DFT results

gaseous SiCl2(SMe), name: dichloro(methanethiolato)silicon
functional: r²SCAN-D4//ωB97X-D3(BJ)
remark: not checked against measurements
ionisation energy (vertical): 8.27 eV
adiabatic ionization energy: 7.18 eV
vertical electron affinity (VEA): 1.42 eV
adiabatic electron affinity EA_ad: 2.39 eV
vertical electron detachment energy of the anion: 3.19 eV

individual Pt atom on the (111) surface of Pd
functional: DFT (PBEsol)
nearest-neighbor Pd distance at the saddle point of the minimum-barrier hop: 2.47 Å
z_TS − z_top(clean) for the lowest-barrier hop: 1.85 Å
Bader charge at the saddle point of the lowest-barrier hop: -0.14 e
abs(m_s) of the adatom from Hirshfeld partitioning, saddle point of the lowest-barrier hop: 0.00 μ_B

single-layer Ga2S3 with an α-In2Se3-type structure, in a form with sixfold metals and the middle anion centred (AbCaB), on the polar form's lattice
functional: r2SCAN meta-GGA
remark: not checked against measurements
E − E_polar: 489.74 meV per 5-atom cell

gallium-doped Hf0.5Zr0.5O2, antipolar orthorhombic phase (Pbca), 6.25% of cation sites doped, 1.56% of oxygen sites vacant as compensation, epitaxial constraint: polar phase (111), biaxial strain -3%, orientation of lowest energy for this phase, 1 SQS, Hf15Zr15Ga2O63
functional: r²SCAN+rVV10
remark: not checked against measurements
shortest cell edge in the pseudocubic setting: 4.947 Å
middle pseudocubic lattice parameter: 5.019 Å
largest of the three pseudocubic cell lengths: 5.174 Å

Ge-substituted ZrO2 (monoclinic, P21/c) with a Ge cation fraction of 6.25%, epitaxial constraint: polar phase (001), biaxial strain -2%, orientation of lowest energy for this phase, 1 SQS, Zr30Ge2O64
functional: DFT-LDA
remark: not checked against measurements
shortest cell edge in the pseudocubic setting: 4.898 Å
middle pseudocubic lattice parameter: 5.123 Å
largest of the three pseudocubic cell lengths: 5.317 Å

clean Ru(0001) surface, reaction C6H9* + H2O → hexyne + OH* at a full inhibitor layer of 3-hexyne (bound by hexyne → C6H9* + ½ H2; 3.2 per nm²), at a gas pressure of 10 Pa, in a 1.57 nm² simulation cell
functional: transition-state theory on rev-vdW-DF2//r²SCAN+rVV10
remark: r2SCAN+rVV10 missed its lab check on layers' densities and losses
−k_B d ln k_des/d(1/T) of the gaseous product at 250 °C: 2.38 eV
log10(k_des/s⁻¹) of the gaseous product at 250 °C: -3.0

gas-phase DEA reaction CClI2 + e⁻ → CI2 + Cl⁻
functional: CCSD(T)//ωB97X-D3(BJ)
remark: not checked against measurements
0 K thermochemical threshold energy: -0.55 eV

adsorbate-free β-Si3N4(0001), reaction AlMe2(OiPr) → AlMe(OiPr)* + Me* (dissociative adsorption), surface cell area 1.50 nm²
functional: r²SCAN+rVV10
zero-point vibrational contribution to ΔE_ads in the pre-reaction state: 0.09 eV
ZPE correction to the reaction energy, separated reactants → product: 0.10 eV

isolated neutral F–Y atom pair, spin treatment: unrestricted, state: lowest found
functional: scalar-relativistic r²SCAN
total spin squared ⟨S²⟩ at an interatomic distance of 0.45 Å: 1.00
total spin squared ⟨S²⟩ at an interatomic distance of 0.5 Å: 1.01
total spin squared ⟨S²⟩ at an interatomic distance of 0.6 Å: 1.01
total spin squared ⟨S²⟩ at an interatomic distance of 0.7 Å: 1.01
total spin squared ⟨S²⟩ at an interatomic distance of 0.8 Å: 2.00
total spin squared ⟨S²⟩ at an interatomic distance of 0.9 Å: 2.00

3C-SiC (F-43m), vanadium (V, which isn't a vacancy) on Si's site
functional: r2SCAN meta-GGA
no. of unpaired electrons for defect charge +1: 0.0
no. of unpaired electrons for defect charge 0: 1

an adatom of F on free-standing monolayer 2H-MoS2
functional: rev-vdW-DF2
remark: not checked against measurements
binding energy of the free neutral atom to the sheet (positive if bound): 1.73 eV

gas-phase reaction RhCp(C2H4)2 → Rh(C2H4)2 + Cp
functional: PBE0-D3(BJ)
remark: not checked against measurements
bond dissociation energy at 298 K (as an enthalpy): 330.2 kJ/mol
entropy of reaction at 298 K and 1 bar: 197 J/(mol K)

the gas-phase reaction Al(C2H5)2(EtCp) → Al(C2H5)2(CH3) + cyclo[C(CH2)CHCHCHCH]
functional: CCSD(T)//PBE0-D3(BJ)
remark: the same calculation in ωB97M-V missed its lab check on main-group barriers; a bond opens before this saddle, over an unknown barrier
activation enthalpy at 298 K (one step): 193.2 kJ/mol

isolated neutral Ar–Y atom pair, pair energy minus the sum of the isolated-atom energies, lowest state found
functional: scalar-relativistic ωB97M-V
remark: not checked against measurements
two-body interaction energy at 0.25 Å separation: 7693.3 eV
two-body interaction energy at 0.3 Å separation: 5045.1 eV
two-body interaction energy at 0.35 Å separation: 3513.3 eV
two-body interaction energy at 0.4 Å separation: 2512.9 eV
two-body interaction energy at 0.45 Å separation: 1786.5 eV
two-body interaction energy at 0.5 Å separation: 1303.9 eV

rearranged configuration of the OH-covered amorphous InGaZnO4 surface after exchange of 0.9 OH groups per nm² for Cl, surface unit cell of 1.16 nm²
functional: r²SCAN+rVV10
remark: one patch of a glass that a learned potential made
q_In from Bader analysis before modification, averaged over surface In that will bond to 1 added Cl: 1.98 e
q_In from Bader analysis, averaged over surface In with 1 bonded added Cl, after modification: 1.93 e
avg. In-O back bond length, surface before modification, intact bonds, surface In with 1 added Cl: 2.209 Å
average backbond length to O after the modification for surface In bound to 1 of the added Cl (intact backbonds only): 2.215 Å

isolated neutral Y–Hf atom pair, spin treatment: unrestricted, state: lowest found
functional: scalar-relativistic r²SCAN
total spin squared ⟨S²⟩ at an interatomic distance of 0.35 Å: 3.76
total spin squared ⟨S²⟩ at an interatomic distance of 0.4 Å: 0.76
total spin squared ⟨S²⟩ at an interatomic distance of 0.45 Å: 0.76
total spin squared ⟨S²⟩ at an interatomic distance of 0.5 Å: 0.79
total spin squared ⟨S²⟩ at an interatomic distance of 0.6 Å: 0.76
total spin squared ⟨S²⟩ at an interatomic distance of 0.7 Å: 0.76